Task: estimate the PBE result for the (010) face of Cd$_2$SnO$_4$ (Pbam) (5.0 Å film).
Answer: ionization energy 5.61 eV

Task: estimate the r2SCAN result for neutral Se on the Te site (6-fold site) in Sb$_4$Se$_3$Te$_3$ (P-1) (30-atom cell).
Answer: calculated widest gap near the Fermi level 0.278 eV and calculated gap between filled and empty levels 0.278 eV
In experiments on undoped Sb2Se1.5Te1.5 (alloy), the optical gap is 0.09 eV (optical properties).